Calculated properties

rhombohedral Sr₂PdPt (R3m), keeping the Sr₂PdCu lattice by vdW-DF-cx => mean density of states in a window of roughly ±0.2 eV centred on E_F 0.629 states/eV per atom, mean magnitude of the group velocity on the Fermi surface 2.639 10⁵ m/s
tetragonal EuAg₃Ga (I4mm) by r2SCAN => mean density of states in a window of roughly ±0.2 eV centred on E_F 0.684 states/eV per atom, spin polarisation in the vicinity of the Fermi level 43.93 %, highest spin moment of any atom 6.914 Bohr magnetons
tetragonal Ta₃In (P4/mmm), uniaxial strain ∥ [001]: +2.4% by HSE06 => mean density of states in a window of roughly ±0.2 eV centred on E_F 0.389 states/eV per atom, mean magnitude of the group velocity on the Fermi surface 5.030 10⁵ m/s
tetragonal WNi₂Al₃ (P4/mmm) by WC => mean density of states in a window of roughly ±0.2 eV centred on E_F 0.379 states/eV per atom
Fe2P-type Pd₂Ge by LDA => mean density of states in a window of roughly ±0.2 eV centred on E_F 0.252 states/eV per atom
1T-titanium disulfide (P3̄m1), +2% uniaxial deformation along [112̄0], cell otherwise fixed by rVV10 => mean density of states in a window of roughly ±0.2 eV centred on E_F 0.135 states/eV per atom, ΔE vs. the undeformed cell 3.134 meV/atom, uniaxial tensile stress (negative in compression) 2.611 GPa
ZrPb (Cmcm) by r2SCAN+SOC => mean density of states in a window of roughly ±0.2 eV centred on E_F 0.472 states/eV per atom
orthorhombic Ga₄AlN₃As₂ (Imm2) by r2SCAN => mean density of states in a window of roughly ±0.2 eV centred on E_F 0.045 states/eV per atom
tetragonal TiPt₂ (I4/mmm), keeping the HfPt₂ lattice by HISS => mean density of states in a window of roughly ±0.2 eV centred on E_F 0.345 states/eV per atom, mean magnitude of the group velocity on the Fermi surface 4.121 10⁵ m/s
Ag2In (Cmcm) by r2SCAN-L => mean density of states in a window of roughly ±0.2 eV centred on E_F 0.280 states/eV per atom
tetragonal LaSc₂Zn (P4/mmm) by AM05 => mean density of states in a window of roughly ±0.2 eV centred on E_F 1.276 states/eV per atom
Al2Rh (C2/m) by OFR2 => mean density of states in a window of roughly ±0.2 eV centred on E_F 0.444 states/eV per atom
tetragonal LaTiAu₂Ga (I4̄m2) by r2SCAN+SOC => mean density of states in a window of roughly ±0.2 eV centred on E_F 0.740 states/eV per atom
AgPbBi (C2/m) by PBEsol (remark: doubtful: the cells may differ in a second way, such as a distortion that only some of them made, so their differences needn't come from the stated change) => mean density of states in a window of roughly ±0.2 eV centred on E_F 0.295 states/eV per atom
NbV2N (C2/m) by HISS => mean density of states in a window of roughly ±0.2 eV centred on E_F 0.317 states/eV per atom, mean magnitude of the group velocity on the Fermi surface 4.650 10⁵ m/s
Lu2Pt2Al (Immm) by HISS => mean density of states in a window of roughly ±0.2 eV centred on E_F 0.404 states/eV per atom
tetragonal Ir₄NiAu (P4/mmm) by WC => mean density of states in a window of roughly ±0.2 eV centred on E_F 1.144 states/eV per atom
tetragonal V₂Pt₃Zn (P4/mmm), uniaxial strain ∥ [001]: -1.5% by HSE06 => mean density of states in a window of roughly ±0.2 eV centred on E_F 0.339 states/eV per atom, ΔE vs. the undeformed cell 2.886 meV/atom, uniaxial tensile stress (negative in compression) -4.775 GPa
tetragonal dizirconium carbide (P4₂/mnm) by AM05+SOC => mean density of states in a window of roughly ±0.2 eV centred on E_F 0.736 states/eV per atom
rhombohedral ZnCP₂ (R3̄m) by TASK => mean density of states in a window of roughly ±0.2 eV centred on E_F 0.318 states/eV per atom, mean magnitude of the group velocity on the Fermi surface 7.017 10⁵ m/s
tetragonal ScHfO (P4/nmm) by r2SCAN+rVV10 => mean density of states in a window of roughly ±0.2 eV centred on E_F 0.545 states/eV per atom
monoclinic Ag₅Sn (C2), (100) in-plane biaxial strain of -3% by LDA (VWN) => mean density of states in a window of roughly ±0.2 eV centred on E_F 0.270 states/eV per atom
tetragonal ScZrTi₂P₂ (I4mm) by r2SCAN => mean density of states in a window of roughly ±0.2 eV centred on E_F 0.685 states/eV per atom, Hill shear modulus 87.70 GPa, VRH Young's modulus 217.6 GPa, elastic modulus C11 218.0 GPa, elastic modulus C12 117.2 GPa, elastic modulus C13 76.07 GPa
PdCo8 (I4/mmm), +1% biaxial strain in the (001) plane by optB88-vdW => mean density of states in a window of roughly ±0.2 eV centred on E_F 1.155 states/eV per atom, spin polarisation in the vicinity of the Fermi level -74.74 %, highest spin moment of any atom 1.680 Bohr magnetons
orthorhombic WMoRu₅Ag (Amm2) by r2SCAN => mean density of states in a window of roughly ±0.2 eV centred on E_F 0.737 states/eV per atom
tetragonal Au₂Ag₂SnSb (I4mm), keeping the Au₂Cu₂SnSb lattice by LAK => mean density of states in a window of roughly ±0.2 eV centred on E_F 0.268 states/eV per atom
tetragonal MoIrZn (P4mm) by MS1 => mean density of states in a window of roughly ±0.2 eV centred on E_F 0.398 states/eV per atom
rhombohedral Ga₄SeTe₅ (R3̄m) by r2SCAN+SOC => mean density of states in a window of roughly ±0.2 eV centred on E_F 0.374 states/eV per atom
TiNb2MoN4 (P3m1) by PBEsol => mean density of states in a window of roughly ±0.2 eV centred on E_F 0.437 states/eV per atom, Hill shear modulus 216.4 GPa, VRH Young's modulus 532.6 GPa, elastic modulus C11 560.4 GPa, elastic modulus C12 199.8 GPa, elastic modulus C13 171.7 GPa
orthorhombic LiFeSeS (I2₁2₁2₁) by r2SCAN (remark: not the ground state; doubtful) => mean density of states in a window of roughly ±0.2 eV centred on E_F 0.670 states/eV per atom
tetragonal ZrPd₆In (P4/mmm) by optB88-vdW => mean density of states in a window of roughly ±0.2 eV centred on E_F 0.254 states/eV per atom
tetragonal NbMoN (P4/nmm), (001) in-plane biaxial strain of -1% by PBEsol => mean density of states in a window of roughly ±0.2 eV centred on E_F 0.284 states/eV per atom, ΔE vs. the undeformed cell 5.233 meV/atom, average in-plane normal stress (+ tensile, − compressive) -7.106 GPa